bare monoclinic HfO2(001) substrate, ordered monolayer of the carboxylic acid C12H24O3 (R-COOH → RCOO* + H*, R = 11-hydroxyundecyl, H* on a surface anion), 2.53 molecules per nm², 2 per cell by r²SCAN+rVV10 on rev-vdW-DF2 geometries (remark: not checked against measurements; the surface may rebuild to a lower form; includes a rearrangement of the surface) -> reaction energy per molecule (from the uncoated surface and the gas, negative if favourable) -3.77 eV
amorphous Ga-Zn-O with Ga:Zn = 1:2, O atom (bonded to 3 Ga and 1 Zn; 2.68 Å from the defect) at interstitial H (charge -1; as H on metal; nearest metals Ga at 1.6 Å, Ga at 2.4 Å, Zn at 3.0 Å, Zn at 3.2 Å and Zn at 3.3 Å) by r2SCAN (remark: such values missed their lab check; a learned potential made the glass; usually not the lowest form at this charge; includes a lasting rearrangement of the glass) -> quadrupole coupling C_Q of ¹⁷O 3.61 MHz, field-gradient asymmetry η 0.62
Mn replacing Ni at the coincidence interface joining the Si-terminated (111) face of NiSi2 to the Ti-terminated (111) face of TiN, one solute atom per 0.88 nm², matched at 7:12 surface cells, rotated by 10.9°, TiN strained by -2.8% and -2.8% by r2SCAN (remark: this method missed its lab check; an idealized interface, with no sites tried inside the TiN; the conductor would break within itself first) -> Rice-Wang change in the work of separation per solute atom (negative if embrittling) (solute on the TiN fracture surface) 2.40 eV, change in the work of separation per area (solute on the TiN fracture surface) 0.44 J/m²
gas-phase ligand exchange Ta((CH3)3CN)(N(CH3)2)3 + BH3 → TaH((CH3)3CN)(N(CH3)2)2 + BH2N(CH3)2 by ωB97X-D3(BJ) -> Ta-H distance (new bond in the first product) 1.82 Å, Ta-H Mayer bond order (new bond in the first product) 0.98, Hirshfeld charge on the Ta in the first product 0.59 e, B-N distance (new bond in the second product) 1.39 Å, B-N Mayer bond order (new bond in the second product) 1.45, Hirshfeld charge on the B in the second product 0.10 e
solid Dy(C10H10F7O2)3(bipy) (C10H10F7O2 has SMILES CC(C)(C)C(=O)C=C([O-])C(F)(F)C(F)(F)C(F)(F)F), molecular crystal, space group P21/c, 4 formula units per primitive cell by r²SCAN-D4//rev-vdW-DF2 (remark: the same calculation in rev-vdW-DF2 missed its lab check on differences between like compounds) -> static sublimation energy (no vibrations) 177.2 kJ/mol, sublimation enthalpy at 298 K (estimated as the static energy minus 2RT) 172.2 kJ/mol, D4 dispersion part of the static sublimation energy 118.2 kJ/mol
amorphous 1:4:1 indium-gallium-zinc oxide, O atom (bonded to 3 Ga and 1 Zn; 3.49 Å from the defect) at an O vacancy holding two H (charge +2; as one H on metal and a hydroxyl; the missing O was bonded to 3 Ga and 1 Zn; nearest metals Ga at 1.8 Å, Ga at 2.0 Å, Ga at 2.4 Å, Zn at 2.7 Å and Ga at 3.5 Å) by HSE06 on r²SCAN geometries (remark: such values missed their lab check; a learned potential made the glass) -> quadrupole coupling C_Q of ¹⁷O -3.43 MHz
zinc-blende Ge0.5Si0.5 in F-43m, rhodium replacing germanium (Rh(Ge)), ordered model, neutral, 1 unpaired electron, 1e20 defects/cm³ by r²SCAN + T-matrix and Boltzmann transport (remark: this method missed its lab check; leaves out scattering by the defect's spin or reorientation; rough, as its electronic state depends on the k-points; the real, disordered material conducts heat much less well) -> mean phonon-defect scattering rate from the mass change alone (0.5 THz) 0.0017 ns⁻¹, mean phonon-defect scattering rate from the mass change alone (1 THz) 0.031 ns⁻¹, mean phonon-defect scattering rate from the mass change alone (1.5 THz) 0.20 ns⁻¹, mean phonon-defect scattering rate from the mass change alone (2 THz) 1.1 ns⁻¹, mean phonon-defect scattering rate from the mass change alone (3 THz) 15 ns⁻¹, mean phonon-defect scattering rate from the mass change alone (4 THz) 10 ns⁻¹
cubic indium monophosphide in F-43m, magnesium-oxygen pair (Mg(In)–O(P)), charge 0, C3v symmetry, local vibrational mode: the highest of 4, shared by the defect's Mg and O by r2SCAN (remark: may lie within the host's longitudinal optical band) -> harmonic wavenumber 358 cm-1, harmonic wavenumber (64-site cell, one k-point) 359 cm-1, harmonic wavenumber (¹⁸O in place of ¹⁶O at the defect's O) 347 cm-1, harmonic wavenumber (²⁶Mg in place of ²⁴Mg at the defect's Mg) 355 cm-1
zinc-blende gallium monophosphide, iridium replacing gallium (Ir(Ga)), net spin 0 μB at charge +2 and 1 μB at charge +1 by HISS (remark: such values missed their lab check) -> emission width at 0 K (electron capture at charge +2) 0.17 eV
the transition state of the gas-phase protolysis PtH(MeCp)(CH3)2 + H2 → PtH2(MeCp)(CH3) + CH4, singlet path by ωB97X-D3(BJ) -> Pt-C distance (breaking bond) 2.24 Å, Pt-C Mayer bond order (breaking bond) 0.60, H-H distance (breaking bond) 1.03 Å, H-H Mayer bond order (breaking bond) 0.38, Pt-H distance (forming bond) 1.69 Å, Pt-H Mayer bond order (forming bond) 0.49
(10-14) facet of MgCl2, ligand transfer Cl* + Si(CH3)3(NMe2) → NMe2* + SiCl(CH3)3, which hands NMe2 to a top Mg atom (originally bonded to 5 Cl), 1.56 nm² cell by ωB97M-V//r²SCAN+rVV10 (remark: r2SCAN+rVV10 missed its lab check on barriers; includes a rearrangement after desorption) -> overall barrier (largest rise from any state to a later one, desorption included) 2.41 eV
HfSiO4 in I41/amd, F on O's site next to a vacancy of O, charge 0, spin 1/2, about Cs symmetry, nucleus: F with 2 Hf at 2.06 to 2.27 Å and 1 Si at 2.35 Å, part of the defect, 2.35 Å from the atom with the most spin by HSE06 (remark: this charge is never the stable one) -> net spin on the atom (in its Voronoi cell) 0.064 electrons, net s spin on the atom (in its PAW sphere) 0.005 electrons, net p spin on the atom (in its PAW sphere) 0.021 electrons